Computed values

Formula	Case	Theory	Remark	Result
Bi substituting for Si at the NiSi(001)/Si(001) interface	0.56 x 10^14 cm^-2	r²SCAN	an idealized interface; this method failed its lab check	change in the conduction-band Schottky barrier with dopant segregation (doped − undoped) -0.05 eV
I4/mmm Na4OI2(001) on P-4m2 AlInAs2(100) [zincblende (110)]	-	r²SCAN+rVV10 with HSE06 band edges	-	VBO (film − the substrate) -0.46 eV; CBO (film − the substrate) 1.86 eV
crystalline Hf3W in contact with a-Al2O3, with 4.5 interfacial O atoms per nm²	-	r²SCAN with HSE06 band edges	a learned potential made the glass; doubtful	hole injection barrier 5.28 eV
NiSb2(101)/CuInO2(01-12)	-	r²SCAN+rVV10	-	closest atomic contact across the interface 2.88 Å; interfacial dipole energy 0.18 eV
a-Mg2Nb2O7/GaAs stack	-	dielectric-dependent PBE0	a learned potential made the glass; this method failed its lab check	theoretical band-gap energy of the gate insulator 5.681 eV
P63/mcm Hf5Al3N(0001) on Fm-3m GeTe(111)	-	r²SCAN+rVV10	-	closest atomic contact across the interface 2.51 Å; interfacial dipole energy -0.92 eV
CoSn2/InAs(100) interface	-	r²SCAN with HSE06 band edges	this method failed its lab check	electron injection barrier -0.35 eV; hole injection barrier 0.60 eV
P-31m Ta2N(10-10) on Cmcm CsCuO(100)	-	r²SCAN+rVV10 with HSE06 band edges	this method failed a lab check: a barrier's change between two metals on one substrate	electron injection barrier 0.53 eV; hole injection barrier 1.66 eV
Al0.0625Ga0.9375As/AlAs0.375P0.625 on GaAs(001)	-	HSE06 + spin-orbit coupling	-	CBO (second layer − the first layer) -0.223 eV; VBO (first layer − the second layer) 0.745 eV; theoretical band gap of the first layer 1.373 eV; theoretical band gap of the second layer 1.895 eV
Pm-3m LuPd(110) on Pn-3m Ag2O(110)	-	r²SCAN+rVV10 with HSE06 band edges	this method failed a lab check: a barrier's change between two metals on one substrate	electron injection barrier -0.05 eV; hole injection barrier 1.08 eV
Mo3P/AlAs(110) interface	-	r²SCAN	-	interfacial energy per unit area (γ_int) 1.32 J m⁻²
WSi2(001)/IrSb3(110)	-	r²SCAN+rVV10	-	closest atomic contact across the interface 2.25 Å
Y2C(10-14)/Pd4Se(001)	-	r²SCAN+rVV10	-	ideal work of separation (W_sep) 3.78 J m⁻²; closest atomic contact across the interface 2.10 Å; CPD -1.90 eV
CuPd(110) on Y2O3(110) (bixbyite structure)	-	r²SCAN+rVV10	-	interfacial distance 2.12 Å
Be/GaP(100) interface	-	r²SCAN	-	interfacial energy per unit area (γ_int) 1.60 J m⁻²
BiAlO3(11-20) with a CaTiO3(100) overlayer	-	r²SCAN+rVV10 with HSE06 band edges	-	VBO (film − the substrate) -0.53 eV
In(101) on WSi2(001) (molybdenum disilicide structure)	-	r²SCAN+rVV10	-	separation work 1.78 J m⁻²; metal–substrate work of adhesion Wa (not exceeding 2σ_metal) 1.03 J m⁻²; equilibrium wetting angle θeq 0 deg; interfacial distance 2.31 Å
I41md NbP(001) on I41/amd In2S3(001)	-	r²SCAN+rVV10 with HSE06 band edges	this method failed a lab check: a barrier's change between two metals on one substrate	electron injection barrier 0.11 eV; hole injection barrier 1.82 eV
AlAsP (P content 62.5%)/GaAsP (P content 68.75%) heterojunction grown on GaAs(001)	-	HSE06 + spin-orbit coupling	-	CBO (second layer − the first layer) 0.351 eV; VBO (first layer − the second layer) -0.590 eV; theoretical band gap of the first layer 1.895 eV; theoretical band gap of the second layer 1.656 eV
a-Zr0.8Nb0.2O2.1/4H-SiC stack	-	r²SCAN	a learned potential made the glass	insulator density 4.962 g/cc; ε∞ of the gate dielectric 4.450
a-B0.6Nb0.4O1.9/InGaSb2 stack	-	dielectric-dependent PBE0	a learned potential made the glass; this method failed its lab check	theoretical band-gap energy of the gate insulator 6.251 eV
LaZn4 on GaSb(001)	-	r²SCAN	-	interfacial energy per unit area (γ_int) -0.90 J m⁻²
PdCu3/6H-SiC(0001) interface	-	r²SCAN with HSE06 band edges	this method failed its lab check	electron injection barrier 1.43 eV; hole injection barrier 1.48 eV
Sn(100) on HfSi(111) (FeB structure)	-	r²SCAN+rVV10	-	separation work 1.62 J m⁻²; metal–substrate work of adhesion Wa (not exceeding 2σ_metal) 1.19 J m⁻²; equilibrium wetting angle θeq 0 deg; interfacial distance 1.67 Å
ScNi2Ga/InGaAs2(110) interface	-	r²SCAN with HSE06 band edges	this method failed its lab check	electron injection barrier -0.30 eV; hole injection barrier 0.82 eV
MoSi2(001)/InGaO3(10-12) stack	-	r²SCAN+rVV10 with HSE06 band edges	this method failed a lab check: a barrier's change between two metals on one substrate	electron injection barrier -0.10 eV; hole injection barrier 3.39 eV
InSe/ZrSe2 vdW heterojunction	-	r²SCAN+rVV10 with HSE06 band edges	-	CBO (top layer − the bottom layer) 0.828 eV
Pm-3m NdCd(100) on P63mc GaN(11-20)	-	r²SCAN+rVV10	-	closest atomic contact across the interface 2.27 Å; interfacial dipole energy -1.91 eV
Sb2S3(100) with a CaCd2P2(0001) overlayer	-	r²SCAN+rVV10 with HSE06 band edges	-	VBO (film − the substrate) 1.03 eV; CBO (film − the substrate) 0.86 eV
largely disordered AgPb in contact with a-HfO2, with 4.5 interfacial O atoms per nm²	-	r²SCAN	a learned potential made the glass	work function of the separated electrode 4.606 eV
Sc5Si3/Si(100) interface, with As segregated at the interface	-	r²SCAN	-	interfacial energy per unit area (γ_int) 0.63 J m⁻²
Ba2ZnAs2(010) with a Ba3As14(001) overlayer	-	r²SCAN+rVV10 with HSE06 band edges	-	VBO (film − the substrate) -0.58 eV; CBO (film − the substrate) 0.07 eV